Computed values

formula, symmetry, case, theory, result
Ta2SiO7, P-1, -, r²SCAN+rVV10, magnetization M 0.00 Bohr magnetons per atom
RuAlO4, I41md, -, r2SCAN, magnetization M 0.00 Bohr magnetons per atom
Be4Ga2Ge3SiN10, C2, (101) surface, r2SCAN, surface formation energy 2.28 J m⁻²
RhCo2Si, P-3m1, -, r2SCAN, magnetization M 0.00 Bohr magnetons per atom
VTiAs2(0 0 1) surface, P21/m, -, PBEsol, surface formation energy 1.55 J m⁻²
Li2CdGe, F-43m, -, HSEsol, atomic volume 16.2 Å^3/atom
CdGeBi2, I-42d, -, r2SCAN, density ρ 7.19 g cm⁻³; decomposition energy (negative if stable) 128 meV per atom; cohesive energy (E_coh) 2.24 eV atom⁻¹; DOS at the Fermi level 0.07 per eV per atom
TiCu3O4, C2/m, -, r²SCAN+U, density ρ 5.29 g cm⁻³; decomposition energy (negative if stable) 20 meV per atom